low-cristobalite SiO2 (101) facet terminated by single silanols at 4.9/nm², C atom (in C4H12NSi; bonded to 3 H and N; one of 2 alike) of the adsorbed product of the step O-H* + SiMe2(NMe2)2 → O-SiMe2(NMe2)* + HNMe2, surface concentration Γ = 0.61 nm⁻² by HSE06 ΔSCF on r2SCAN+rVV10 geometries (remark: not checked against measurements; the product may have lower forms) -> core-level C 1s binding-energy shift (relative to C bonded to 3 H and N in gaseous SiMe2(NMe2)2) 0.27 eV
hydroxylated α-Al2O3(0001) surface with 15.3 bridging OH groups per nm², C atom (bonded to 2 H, and to O of the surface) of intact adsorbed CH2, surface concentration Γ = 0.73 nm⁻² by PBEsol ΔSCF on r2SCAN+rVV10 geometries (remark: not checked against measurements; at best metastable, as a reacted form is lower) -> core-level C 1s binding-energy shift (relative to C bonded to 4 H in gaseous CH4) -2.29 eV
(0001) face of ruthenium with 25% of its hcp hollows filled by oxygen in a 2×2 superstructure, C atom (in C3H7ClSi; bonded to 3 H and C) of reacted Si(nPr)Cl3 (split into C3H7ClSi (on O and Ru) and 2 × Cl (on Ru)), surface concentration Γ = 0.99 nm⁻² by r2SCAN ΔSCF on r2SCAN+rVV10 geometries (remark: not checked against measurements; other products may be lower; the hole is probably overscreened in this small cell; a charge-transfer final state, so the main line may lie higher) -> core-level C 1s binding-energy shift (relative to C bonded to 3 H and C in gaseous Si(nPr)Cl3, after adding the adsorbate-free surface's work function) -0.99 eV, final-state (screening) part of the C 1s shift (relative to C bonded to 3 H and C in gaseous Si(nPr)Cl3, after adding the adsorbate-free surface's work function) -1.09 eV
Mo(110), with half a layer of O in threefold hollows (2×1), C atom (in C4H10Al; bonded to 3 H and C; one of 2 alike) of reacted AlEt3 (split into C4H10Al (on O) and C2H5 (on Mo)), coverage 0.89 per nm² by PBEsol ΔSCF on r2SCAN+rVV10 geometries (remark: not checked against measurements; other products may be lower) -> core-level C 1s binding-energy shift (relative to C bonded to 3 H and C in gaseous AlEt3, after adding the adsorbate-free surface's work function) -1.02 eV
adsorbate-free Si(100) with buckled Si-Si dimers in a p(2×2) arrangement, C atom (in C4H10AlO; bonded to 3 H and C; one of 2 alike) of reacted AlMe2(OiPr) (split into C4H10AlO (on Si) and CH3 (on Si)), surface concentration Γ = 0.85 nm⁻² by PBEsol ΔSCF on r2SCAN+rVV10 geometries (remark: not checked against measurements; other products may be lower) -> core-level C 1s binding-energy shift (relative to C bonded to 3 H and C in gaseous AlMe2(OiPr)) 0.00 eV
(-111)-oriented monoclinic HfO2 after surface hydroxylation (2.3 × 10¹⁴ terminal and 2.3 × 10¹⁴ bridging OH groups/cm²), C atom (in C10H24MoN3; bonded to 3 H and C; 2.3 Å above the adsorbate-free surface's top heavy atom; one of 3 alike) of the adsorbed product of the step O-H* + Mo(NtBu)2(NMe2)2 → O-Mo(NtBu)2(NMe2)* + HNMe2, surface concentration Γ = 0.76 nm⁻² by PBEsol ΔSCF on r2SCAN+rVV10 geometries (remark: not checked against measurements; the product may have lower forms) -> core-level C 1s binding-energy shift (relative to C bonded to 3 H and C in gaseous Mo(NtBu)2(NMe2)2) -0.49 eV
β-Si3N4(0001) slab terminated by 6.0 NH2 and 6.0 NH per square nanometer of surface, C atom (in C6H18HfN3; bonded to 3 H and N; one of 6 alike) of the adsorbed product of the step N-H* + HfCp(NMe2)3 → N-Hf(NMe2)3* + CpH, surface concentration Γ = 0.67 nm⁻² by HSE06 ΔSCF on r2SCAN+rVV10 geometries (remark: not checked against measurements; the product may have lower forms) -> core-level C 1s binding-energy shift (relative to C bonded to 3 H and N in gaseous HfCp(NMe2)3) -1.54 eV
Cu(111) (clean surface), C atom (bonded to 3 H and O; one of 4 alike) of intact adsorbed Hf(OMe)4, surface concentration Γ = 1.14 nm⁻² by r2SCAN ΔSCF on r2SCAN+rVV10 geometries (remark: not checked against measurements) -> core-level C 1s binding-energy shift (relative to C bonded to 3 H and O in gaseous Hf(OMe)4, after adding the adsorbate-free surface's work function) -0.85 eV, initial-state part of the C 1s shift (relative to C bonded to 3 H and O in gaseous Hf(OMe)4, after adding the adsorbate-free surface's work function) 0.94 eV, final-state (screening) part of the C 1s shift (relative to C bonded to 3 H and O in gaseous Hf(OMe)4, after adding the adsorbate-free surface's work function) -1.79 eV
clean RuAl(110) surface, C atom (in C2H5; bonded to 2 H and C, and to 2 Ru of the surface) of reacted ZnEt2 (split into C2H5Zn (on Ru) and C2H5 (on Ru)), surface concentration Γ = 1.00 nm⁻² by PBEsol ΔSCF on r2SCAN+rVV10 geometries (remark: not checked against measurements; other products may be lower) -> core-level C 1s binding-energy shift (relative to C bonded to 2 H, C and Zn in gaseous ZnEt2, after adding the adsorbate-free surface's work function) -0.01 eV
SiO2/4H-SiC stack with (0001) and (000-1) interfaces, C atom (bonded to 4 Si at 1.86 to 1.90 Å; 3.1 Å from the defect's centre; 6.4 Å into the 4H-SiC from the interface at the Si face (0001) of 4H-SiC) at Si on C's site (charge 0; 6.4 Å into the 4H-SiC from the interface at the Si face (0001) of 4H-SiC) in a stack by HSE06 ΔSCF (remark: atoms' shifts narrowly missed their lab check; one small model of the interface) -> core-level C 1s binding-energy shift (relative to the same atom without the defect) -0.05 eV
Ir(111) (clean surface), C atom (in C14H17Ru; bonded to H, 2 C and Ru, and to Ir of the surface) of the adsorbed product of the step Ru(EtCp)2 → C14H17Ru* + H* (Ru(EtCp)2 dissociates at a C-H bond of an ethyl's CH3), surface concentration Γ = 0.98 nm⁻² by r2SCAN ΔSCF on r2SCAN+rVV10 geometries (remark: not checked against measurements; the product may have lower forms) -> core-level C 1s binding-energy shift (relative to C bonded to H, 2 C and Ru in gaseous Ru(EtCp)2, 1.43, 1.43 and 2.18 Å from its heavy neighbours, after adding the adsorbate-free surface's work function) 0.30 eV, initial-state part of the C 1s shift (relative to C bonded to H, 2 C and Ru in gaseous Ru(EtCp)2, 1.43, 1.43 and 2.18 Å from its heavy neighbours, after adding the adsorbate-free surface's work function) 2.36 eV, final-state (screening) part of the C 1s shift (relative to C bonded to H, 2 C and Ru in gaseous Ru(EtCp)2, 1.43, 1.43 and 2.18 Å from its heavy neighbours, after adding the adsorbate-free surface's work function) -2.06 eV
clean C54-TiSi2(001) slab, C atom (bonded to H and 2 C) of intact adsorbed pyrrole, surface concentration Γ = 0.64 nm⁻² by r2SCAN ΔSCF on r2SCAN+rVV10 geometries (remark: not checked against measurements; the thin slab distorts; the surface is metastable, as it has a lower form) -> core-level C 1s binding-energy shift (relative to C bonded to H and 2 C in gaseous pyrrole, after adding the adsorbate-free surface's work function) -1.55 eV, initial-state part of the C 1s shift (relative to C bonded to H and 2 C in gaseous pyrrole, after adding the adsorbate-free surface's work function) 1.15 eV, final-state (screening) part of the C 1s shift (relative to C bonded to H and 2 C in gaseous pyrrole, after adding the adsorbate-free surface's work function) -2.70 eV